DFT results

Within HISS, the (100) facet of Rh2O3(II)-type Ga2O3 (d_slab = 7.4 Å) is found to have a calculated band gap of 5.15 eV. Experimentally, bulk Ga2O3 (β, C2/m) has an optical gap of 4.7 eV (single crystal, (100) face, UV transmission).
Within HSE06+D3, a sheet of SbAsO3 (P21/c) (1 layer) is found to have a calculated band gap of 5.18 eV.
Within r2SCAN+SOC, the (11-20) facet of BaMgAuZn (R3m, No. 160) (d_slab = 4.7 Å) is found to have a calculated band gap of 0.00 eV.
Within HSE03, ZrAuGa (P63mc, No. 186) is found to have a calculated band gap of 0.00 eV.